According to HSE, arsenic on the bismuth site (As(Bi)) (9-fold site) in Bi3Ca5O in Fmmm (1 in 12) has a density of electronic states g(E) within roughly 0.4 eV on either side of the Fermi level of 0.168 states/eV per atom.

According to r²SCAN, zinc on the aluminum site (Zn(Al)) in AlPd3Pt4 in C2/m (1 in 4) has a substitution energy E_sub of 1.43 eV.

According to optB88-vdW, Br5SbSr4 in C2/m has a conduction-band effective mass of 0.29 m_0.

According to GGA-PBEsol, a (11-20)-oriented surface of KTe (dipotassium ditelluride) in P63/mmc (8.3 Å film) has a surface energy of 0.26 J/m².

At the optB88-vdW level, a slab cut parallel to the (0001) plane of Co3Fe2 (about 8 Å thick ({111} on the underlying cubic axes)) shows a vacuum work function of 4.04 eV.

At the HSE03 level, a slab cut parallel to the (110) plane of Bi2GaIn (about 13 Å thick (on the ordered crystal's own axes), with Sb for the outermost Bi) (remark: doubtful) shows a density of electronic states g(E) within roughly 0.2 eV on either side of the Fermi level of 0.360 states/eV per atom.

At the BLYP level, silicon on the gallium site (Si(Ga)) (11-fold site) in Ga5IrTi in P4/mmm (20% Si) shows a density of electronic states g(E) within roughly 0.4 eV on either side of the Fermi level of 0.554 states/eV per atom.

At the HSE level, mercury on the indium site (Hg(In)) in InLa4Rh in C2/c (1 in 4) shows a substitution energy E_sub of 0.13 eV.

According to r²SCAN, gold on the platinum site (Au(Pt)) in HfNi4Pt in F-43m (1 in 4) has a substitution energy E_sub of 0.49 eV.

According to r2SCAN+SOC, a (110)-oriented B2Pt5 surface in C2/c (9.0 Å film) has a density of electronic states g(E) within roughly 0.2 eV on either side of the Fermi level of 0.389 states/eV per atom.

According to r²SCAN, C6Hf4NbTi in P3m1 has a unit-cell parameter a of 3.227 Å and a c-axis length of 15.80 Å.

At the r²SCAN level, MnMoP2 in P63/mmc (remark: doubtful) shows an elastic tensor component C44 of 168.4 GPa, a Poisson's ratio (Voigt–Reuss–Hill average) of 0.203, a polycrystalline longitudinal sound velocity of 6.834 km s⁻¹, an isotropic aggregate V_S of 4.173 km s⁻¹ and a θ_D^el of 571.8 K.

At the HISS level, a (010)-oriented GeMoZr surface in Pnma (5.3 Å film) shows a vacuum work function of 4.00 eV.

At the HSE level, silver on the zinc site (Ag(Zn)) in hexagonal zinc(II) selenide (1 in 18) (remark: doubtful: it includes the strain energy of another functional's geometry) shows a substitution energy E_sub of 2.54 eV.

According to r2SCAN+SOC, AgCa3In2 in P4/mmm (remark: doubtful) has a density of electronic states g(E) within roughly 0.2 eV on either side of the Fermi level of 0.481 states/eV per atom.

According to r2SCAN+D3(BJ)-ATM+SOC, a (10-10)-oriented K5LiSb2 surface in R-3m (8.6 Å film) (remark: doubtful: it includes the strain energy of another functional's geometry) has a surface energy of 0.43 J/m².

According to MACE-MPA-0 (machine-learned potential), Ga5PtRh4 in P4/mmm has a formation energy of -0.66 eV per atom.

At the GGA-PBEsol level, a (110)-oriented Pt4RhTa5 surface in P4/mmm (7.9 Å film) shows a density of electronic states g(E) within roughly 0.2 eV on either side of the Fermi level of 1.143 states/eV per atom.

According to GGA-PBEsol, a (110) film of Nb2WMo (about 9 Å thick) has a density of electronic states g(E) within roughly 0.2 eV on either side of the Fermi level of 0.900 states/eV per atom.

According to r²SCAN, B2InO6Sr in R-3 has a unit-cell parameter a of 5.005 Å and a c-axis length of 17.29 Å.

At the TPSSh level, phosphorus on the nitrogen site (P(N)) (site 3 of 3) in CaN4SrTi2 in P4mm (1 in 16) shows a calculated largest energy gap near the Fermi level of 1.554 eV and a calculated gap between the highest occupied and lowest unoccupied levels of 1.554 eV.

According to PET-OMAD-S (machine-learned potential), MgPt2Sc2 in P4/mbm has a bulk modulus B of 109 GPa.

At the r²SCAN level, a neutral Sc vacancy (12-fold site) in Sc6IrSb2 in P31m (27-atom cell) shows a mean outward NN displacement Δr around the defect of -0.082 Å and a largest atomic shift in the host crystal of 0.387 Å.

According to r²SCAN, a (110)-oriented CSiV3 surface in Cmcm (8.6 Å film) has a surface energy of 3.05 J/m².